DFT results

- bare Ru(0001) vs. methylated amorphous SiO2 standing in for SiOCH, σ(Si-CH3) = 2.8 nm⁻², σ(OH) = 1.4 nm⁻², initial uptake of (1-ethyl-1,4-cyclohexadiene)(ethylbenzene)ruthenium with no inhibitor, at 10 Pa precursor: transition-state theory on r²SCAN+rVV10 (no better than guessing on published processes) (remark: this method missed its lab check on sticking probabilities; first steps on ideal surfaces, not a film's selectivity; one patch of a glass that a learned potential made; the limits are for a further step that takes 1 s or no time; the slab may have a lower form; this approach missed its lab check on selectivity; uptake on Ru(0001) may be too high; uptake on SiOCH may be too low) lower limit of log_10[R_uptake(Ru(0001))/R_uptake(SiOCH)] at 150 °C 11.9, lower limit of log_10[R_uptake(Ru(0001))/R_uptake(SiOCH)] at 250 °C 10.9, lower limit of log_10[R_uptake(Ru(0001))/R_uptake(SiOCH)] at 350 °C 10.1, upper end of the range of log10(rate on Ru(0001) / rate on SiOCH) for uptake at 150 °C 14.0, upper end of the range of log10(rate on Ru(0001) / rate on SiOCH) for uptake at 250 °C 15.0, upper end of the range of log10(rate on Ru(0001) / rate on SiOCH) for uptake at 350 °C 14.9